Q: What does TASK give for Ag3AsS4 [No. 31] (+2% biaxial strain in the (100) plane)?
A: The electron effective mass is 0.27 electron masses.

Task: estimate the rev-vdW-DF2 result for HfPtVS6 [P-31m].
Answer: volume 19.6 Å³ per atom